DFT results

A Hg_Sn center in rutile tin dioxide (#136) (charge 0, spin 1, about D2h symmetry, nucleus: Hg with 6 O at 2.13 to 2.17 Å, part of the defect and with the most spin) was studied in PBEsol on HSE06 geometries, where its atomic spin population (Voronoi partitioning) equals 0.433 electrons.
Within r²SCAN on HSE06 geometries, the (Liᵢ–La_Hf) defect complex in monoclinic hafnia (#14) (charge +2, spin 1, about C1 symmetry, nucleus: Hf with 7 O at 2.04 to 2.20 Å and 1 Li at 2.51 Å, 2.08 Å from the atom with the most spin) is found to have an atomic spin population (Voronoi partitioning) of -0.017 electrons.
Tc on C's site in C (Fd-3m) (charge 0, spin 1/2, about D2d symmetry, nucleus: C with 4 C at 1.51 to 1.56 Å, 2.57 Å from the atom with the most spin, mean of 4 alike) was studied in r²SCAN on HSE06 geometries, where its atomic spin population (Voronoi partitioning) equals 0.025 electrons.
Within r²SCAN on HSE06 geometries, the (Mg_Al–Hf_Al) defect complex in sapphire (aluminum oxide) (charge +1, spin 1/2, about C1 symmetry, nucleus: Al with 6 O at 1.85 to 1.95 Å, 3.28 Å from the atom with the most spin) is found to have an atomic spin population (Voronoi partitioning) of -0.001 electrons.
The (W_Hf–Mg_Hf) defect complex in HZO (#7) (polar orthorhombic phase, Hf and Zr in alternate (001) planes, charge -2, spin 1, about C1 symmetry, nucleus: Hf with 7 O at 2.05 to 2.25 Å, 3.53 Å from the atom with the most spin) was studied in r²SCAN on HSE06 geometries, where its atomic spin population (Voronoi partitioning) equals 0.003 electrons.
Within DD-PBE0 on HSE06 geometries, a Ptᵢ center in 4H-silicon carbide (4H polytype, charge -1, spin 1/2, about C1 symmetry, nucleus: Si with 4 C at 1.79 to 1.90 Å, 2.75 Å from the atom with the most spin) is found to have an atomic spin population (Voronoi partitioning) of 0.043 electrons.
Within DD-PBE0 on HSE06 geometries, Ag on Si's site in diamond cubic Si (Fd-3m) (charge +1, spin 1, about Cs symmetry, nucleus: Si with 4 Si at 2.35 to 2.36 Å, 6.79 Å from the atom with the most spin, mean of 5 alike) (remark: the ground state is unsure) is found to have an atomic spin population (Voronoi partitioning) of 0.032 electrons.
Within PBEsol on HSE06 geometries, the (Sc_Al–S_N) defect complex in wurtzite aluminum nitride (charge 0, spin 1/2, about Cs symmetry, nucleus: Al with 4 N at 1.84 to 1.91 Å, 3.1 Å from the atom with the most spin, mean of 2 alike) is found to have an atomic spin population (Voronoi partitioning) of 0.037 electrons.
The (Mg_Si–Hf_Si) defect complex in β-silicon nitride (#176) (charge -1, spin 1/2, about Cs symmetry, nucleus: Hf with 5 N at 1.98 to 2.64 Å, part of the defect, 1.98 Å from the atom with the most spin) was studied in DD-PBE0 on HSE06 geometries, where its atomic spin population (Voronoi partitioning) equals -0.005 electrons.
An Au_Ga center in cubic gallium arsenide (charge +1, spin 3/2, about C3v symmetry, nucleus: As with 3 Ga at 2.46 to 2.47 Å and 1 Au at 2.53 Å, 2.53 Å from the atom with the most spin) was studied in DFT-HSE06 (remark: the ground state is unsure), where its atomic spin population (Voronoi partitioning) equals 0.357 electrons, its s-projected spin magnetization within the atom's PAW sphere equals 0.008 electrons, its site-projected net spin of p character (PAW sphere) equals 0.190 electrons and its integrated d spin density inside the atomic PAW sphere equals 0.002 electrons.
Within r²SCAN on HSE06 geometries, the (Zr_Y–F_O) defect complex in cubic yttria (charge -1, spin 1/2, on the Y site with 6 O at a mean 2.28 Å, about C1 symmetry, nucleus: Y with 6 O at 2.24 to 2.39 Å, 3.77 Å from the atom with the most spin) is found to have an atomic spin population (Voronoi partitioning) of 0.142 electrons.
S on Ge's site next to a vacancy of Ge in diamond-cubic Ge (Fd-3m) (at the measured lattice, charge +1, spin 1/2, about Cs symmetry, nucleus: Ge with 4 Ge at 2.44 to 2.48 Å, 5.85 Å from the atom with the most spin, mean of 2 alike) was studied in r²SCAN on HSE06 geometries (remark: probably depends on the cell's size; sensitive to the k-mesh), where its atomic spin population (Voronoi partitioning) equals 0.037 electrons.